Simulation summary

- NbFe2Pt (P4/mmm): PET-OMat-S (machine-learned potential) E_form -0.26 eV atom⁻¹
- CuZn₃MnZr (#160): AM05 net magnetic moment μ 0.33 Bohr magnetons per atom
- Pt₃Ru₂ (#166): DFT (PBEsol) E_form -0.01 eV atom⁻¹
- MgCaSbI, 2D sheet: HSE06+D3 calculated energy gap 2.10 eV
- Mg₄CdZnTi₂ (#123), m/n superlattice, m = 1, n = 1: DFT (PBEsol) (remark: not the ground state; doubtful: the cells may be in different spin or electronic states, so their differences needn't come from the stated change) electronic density of states near the Fermi level (within about 0.4 eV) 0.809 states/eV per atom
- SnIr₃ (#221): LAK (remark: doubtful: it includes the strain energy of another functional's geometry) E_form 0.06 eV atom⁻¹
- Ba2AlGaSn2H2 (P3m1), 2 + 2 superlattice: DFT (PBEsol) mean atomic volume 23.4 Å³ per atom
- Y3PSb2 (I4/mmm): TPSS (remark: doubtful: it includes the strain energy of another functional's geometry) E_form -1.35 eV atom⁻¹
- W₄B₃C₃ (#38), m/n superlattice, m = 1, n = 1: DFT (PBEsol) (remark: doubtful: the cells may differ in a second way, such as a distortion that only some of them made, so their differences needn't come from the stated change) electronic density of states near the Fermi level (within about 0.4 eV) 0.368 states/eV per atom
- Zn2VS4 (I-4): WC net magnetic moment μ 0.14 Bohr magnetons per atom
- B₂AsP (#115), m/n superlattice, m = 2, n = 2: GFN1-xTB (tight binding) hole effective mass (harmonic mean over directions) 0.216 m_e
- K₆OSeS (#156), m/n superlattice, m = 1, n = 1: r2SCAN meta-GGA onset energy of strong light absorption (abs. coeff. 10/μm) 3.341 eV, optical reflectivity at a wavelength of 589 nm 11.38 %, refractive index n (λ = 589 nm) 2.018, extinction coefficient k at 589 nm 0.001, refractive index n (λ = 193 nm) 1.556, extinction coefficient k at 193 nm 1.552